Crystal & Space group & System & Functional & Computed widest gap near the Fermi level [eV] & Computed gap between filled and empty levels [eV] \\
\hline
MgTlO6I & P312 & neutral He interstitial, 27-atom cell & B3LYP & 2.373 & 2.373 \\